First-principles data

[optB86b-vdW] AbC BcA-stacked parallel MgBr2-on-ZrSe2 heterobilayer, stacking written from the bottom layer up, anion sites capitalized, lattice mismatch fully accommodated by strain (remark: not checked against measurements; sensitive to the choice of valence shells): bilayer energy minus that of the AbC AbC stacking sequence = 12.18 meV per unit cell, interlayer gap Δz between the interfacial atomic planes = 3.246 angstrom